Crystal	Space group	Case	Method	Remark	Surface energy [J/m2]
Ga2 S2 Te1	I41md	(101) surface	r2SCAN	may be polar	0.53
calcite LuBO3	-	(11-26) surface	r2SCAN	-	1.10
Ag2 Hg1 S1 Si1 Te3	Cm	(110) surface	r²SCAN+rVV10	-	0.37
Sr2Bi4Ti5O18	Aea2	(131) surface	r2SCAN	-	1.03
Ag1 Li3 Mg8	C2/m	(11-1) surface	r2SCAN	-	0.77
Ga11 Se16	P-4m2	(210) surface	r2SCAN	perhaps lowered by a distortion	0.21
Ag2 Ga1 In1 S4	I-4	(101) surface	r2SCAN	-	0.44
Bi2 O6 Sr1	P-31m	(2-1-11) surface	r²SCAN+rVV10	-	0.97
Y3Mg5	Cmmm	(010) surface	r2SCAN	-	0.98
C1 Ge3 Nb5	P63/mcm	(10-10) surface	r2SCAN	-	2.11
B2 K2 O6 Sn1	R-3m	(0001) surface	r2SCAN	-	0.25
Ca2 In1 O6 Ta1	R3	(0001) surface	r2SCAN	-	1.44